Computed values

When the (001) surface of InTe2Se (space group P21/m) (ending in Te over Te and In) is calculated with r2SCAN+rVV10, the surface energy is 0.21 J/m2. We ran r2SCAN+U on the (001) Ca2MnTa2O8 surface (space group No. 15) (a half-occupied layer of O termination above a half-occupied layer of O, a half-occupied layer of O and O) and found that its surface energy is 0.85 J/m2.